{"compound": "Gd2SbO2", "space_group": "I4/mmm", "method": "r²SCAN", "density ρ [g cm⁻³]": 7.68, "ΔE vs. competing phases [meV/atom]": -45, "cohesive energy per atom [eV per atom]": 6.15, "density of states at the Fermi energy [per eV per atom]": 0.14}
{"compound": "alpha-SnSe", "space_group": "Pnma", "observed": "density = 6.179 g/cm³, cohesive energy = 619 kJ/mol (heats of formation)", "method": "r²SCAN+rVV10", "density ρ [g cm⁻³]": 6.04, "ΔE vs. competing phases [meV/atom]": -91, "cohesive energy per atom [eV per atom]": 3.56}
{"compound": "KAg23S8F8", "space_group": "P1", "method": "r²SCAN", "density ρ [g cm⁻³]": 6.67, "cohesive energy per atom [eV per atom]": 3.08}
{"compound": "Ti4Rh3", "space_group": "R-3", "method": "r²SCAN", "density ρ [g cm⁻³]": 8.01, "ΔE vs. competing phases [meV/atom]": 37, "cohesive energy per atom [eV per atom]": 5.72, "density of states at the Fermi energy [per eV per atom]": 0.90}
{"compound": "Tb3Au3Ga8", "space_group": "Immm", "method": "r²SCAN", "density ρ [g cm⁻³]": 10.31, "ΔE vs. competing phases [meV/atom]": 39, "density of states at the Fermi energy [per eV per atom]": 0.23}
{"compound": "Y3Cu2Ga", "space_group": "P-3m1", "method": "r²SCAN", "density ρ [g cm⁻³]": 5.95, "ΔE vs. competing phases [meV/atom]": 42, "cohesive energy per atom [eV per atom]": 4.21, "density of states at the Fermi energy [per eV per atom]": 0.54}
{"compound": "ZnCo15(CO3)16", "space_group": "R-3", "method": "r²SCAN+U", "density ρ [g cm⁻³]": 4.23, "ΔE vs. competing phases [meV/atom]": 0}
{"compound": "Sc11Ni4Cu9", "space_group": "P4/mmm", "method": "r²SCAN+rVV10", "density ρ [g cm⁻³]": 5.70, "ΔE vs. competing phases [meV/atom]": 9, "cohesive energy per atom [eV per atom]": 4.61, "density of states at the Fermi energy [per eV per atom]": 0.63}
{"compound": "W2N", "space_group": "P63/mmc", "observed": "W2N (cubic, Fm-3m): density = 17.7 g/cm³", "method": "GGA-PBEsol", "density ρ [g cm⁻³]": 17.65, "density of states at the Fermi energy [per eV per atom]": 0.61}
{"compound": "Dy2NiIr", "space_group": "P21/m", "method": "r²SCAN", "density ρ [g cm⁻³]": 11.70, "ΔE vs. competing phases [meV/atom]": 17, "density of states at the Fermi energy [per eV per atom]": 0.48}
{"compound": "SrCdAl3", "space_group": "I-4m2", "method": "r²SCAN", "density ρ [g cm⁻³]": 4.05, "ΔE vs. competing phases [meV/atom]": 7, "cohesive energy per atom [eV per atom]": 2.99, "density of states at the Fermi energy [per eV per atom]": 0.22}
{"compound": "Ca4O(PO4)2", "space_group": "P21", "observed": "density = 3.05 g/cm³ (monoclinic)", "method": "r²SCAN", "density ρ [g cm⁻³]": 3.09, "ΔE vs. competing phases [meV/atom]": 0, "cohesive energy per atom [eV per atom]": 5.86}
{"compound": "Sr2Sb2S5", "space_group": "Pca21", "method": "r²SCAN+rVV10", "density ρ [g cm⁻³]": 3.99, "ΔE vs. competing phases [meV/atom]": 94, "cohesive energy per atom [eV per atom]": 3.98}
{"compound": "Y6Co2In", "space_group": "Immm", "method": "r²SCAN+rVV10", "density ρ [g cm⁻³]": 5.55, "ΔE vs. competing phases [meV/atom]": 13, "cohesive energy per atom [eV per atom]": 4.52, "density of states at the Fermi energy [per eV per atom]": 0.67}
{"compound": "Mn2Ge3O8", "space_group": "P4332", "method": "r²SCAN+U", "density ρ [g cm⁻³]": 5.13, "ΔE vs. competing phases [meV/atom]": 18}
{"compound": "fluorite CdF2", "system": "no spin", "observed": "CdF2 (Fm-3m): density = 6.33 g/cm³ (298 K), cohesive energy = 229.8 kcal/mol, or 3.322 eV per atom", "method": "r²SCAN+rVV10", "density ρ [g cm⁻³]": 6.47, "cohesive energy per atom [eV per atom]": 3.56}
{"compound": "YIn2Se4", "space_group": "R-3m", "method": "r²SCAN+rVV10", "density ρ [g cm⁻³]": 5.16, "ΔE vs. competing phases [meV/atom]": 112, "cohesive energy per atom [eV per atom]": 4.02, "density of states at the Fermi energy [per eV per atom]": 0.51}
{"compound": "Pd3Ag5", "space_group": "R-3m", "method": "r²SCAN", "density ρ [g cm⁻³]": 10.97, "ΔE vs. competing phases [meV/atom]": 5, "cohesive energy per atom [eV per atom]": 3.40, "density of states at the Fermi energy [per eV per atom]": 0.33}
{"compound": "OsIn3", "space_group": "P42/mnm", "method": "r²SCAN+rVV10", "density ρ [g cm⁻³]": 9.88, "cohesive energy per atom [eV per atom]": 4.18}
{"compound": "KBaTa2O6", "space_group": "Fm-3m", "method": "r²SCAN+rVV10", "density ρ [g cm⁻³]": 8.04, "ΔE vs. competing phases [meV/atom]": -1, "cohesive energy per atom [eV per atom]": 6.83, "density of states at the Fermi energy [per eV per atom]": 0.17}
{"compound": "In8As7P", "space_group": "F-43m", "method": "r²SCANh", "density ρ [g cm⁻³]": 5.49}
{"compound": "Sc3Cd2In", "space_group": "P-3m1", "method": "r²SCAN+rVV10", "density ρ [g cm⁻³]": 6.04, "ΔE vs. competing phases [meV/atom]": -1, "cohesive energy per atom [eV per atom]": 3.41, "density of states at the Fermi energy [per eV per atom]": 0.71}
{"compound": "Mg4NiRh", "space_group": "P6222", "method": "r²SCAN+rVV10", "density ρ [g cm⁻³]": 4.14, "ΔE vs. competing phases [meV/atom]": 28, "cohesive energy per atom [eV per atom]": 3.23, "density of states at the Fermi energy [per eV per atom]": 0.48}
{"compound": "CdMnTeO6", "space_group": "P312", "method": "r²SCAN+U", "density ρ [g cm⁻³]": 6.05, "ΔE vs. competing phases [meV/atom]": -58}
{"compound": "BiSb3O4Br4", "space_group": "Amm2", "method": "r²SCAN+rVV10", "density ρ [g cm⁻³]": 6.57, "ΔE vs. competing phases [meV/atom]": 16, "cohesive energy per atom [eV per atom]": 3.52}
{"compound": "beta-MoSi2", "space_group": "P6222", "observed": "density = 6.29 g/cm³ (C40, hexagonal, X-ray)", "method": "r²SCAN", "density ρ [g cm⁻³]": 6.33, "ΔE vs. competing phases [meV/atom]": 30, "cohesive energy per atom [eV per atom]": 5.43}
{"compound": "Y3Ni3Si", "space_group": "C2/m", "method": "r²SCAN", "density ρ [g cm⁻³]": 5.85, "ΔE vs. competing phases [meV/atom]": 23, "cohesive energy per atom [eV per atom]": 4.97, "density of states at the Fermi energy [per eV per atom]": 0.75}
{"compound": "Hf3CS3", "space_group": "I4132", "method": "r²SCAN", "density ρ [g cm⁻³]": 8.81, "ΔE vs. competing phases [meV/atom]": 2, "cohesive energy per atom [eV per atom]": 6.70, "density of states at the Fermi energy [per eV per atom]": 0.27}
{"compound": "V2W4Mo3", "space_group": "I4/mmm", "method": "r²SCAN", "density ρ [g cm⁻³]": 13.65, "ΔE vs. competing phases [meV/atom]": 22, "cohesive energy per atom [eV per atom]": 6.53, "density of states at the Fermi energy [per eV per atom]": 0.48}
{"compound": "Nb5Se2", "space_group": "I4/mmm", "method": "r²SCAN+D4", "density ρ [g cm⁻³]": 7.76, "ΔE vs. competing phases [meV/atom]": 12, "density of states at the Fermi energy [per eV per atom]": 0.64}
{"compound": "NiGe2", "space_group": "Cmce", "method": "r²SCAN", "density ρ [g cm⁻³]": 7.62, "ΔE vs. competing phases [meV/atom]": 89, "cohesive energy per atom [eV per atom]": 4.22, "density of states at the Fermi energy [per eV per atom]": 0.37}
{"compound": "Rb2CrO4", "space_group": "Pnma", "observed": "density = 3.5 g/cm³ (orthorhombic)", "method": "r²SCAN+rVV10", "density ρ [g cm⁻³]": 3.80, "ΔE vs. competing phases [meV/atom]": -193, "cohesive energy per atom [eV per atom]": 4.59}